Calculated properties

Mn2Cu (C2/m) by r2SCAN meta-GGA => net magnetic moment 0.00 μB/atom
Cd3BeO4 (Pmn21) by HSE06 hybrid DFT => calculated least direct gap 1.85 eV, density 6.47 g/cm³, energy above competing phases 75 meV/atom
monoclinic Bi2O3 by r2SCAN+U => density 9.27 g/cm³, energy above competing phases -44 meV/atom; vs measured: density = 9200 kg/m³, or 9.2 g/cm³ (monoclinic)
NiMn3Ge4O16 (Immm) by r2SCAN+U => volume 9.2 Å³/atom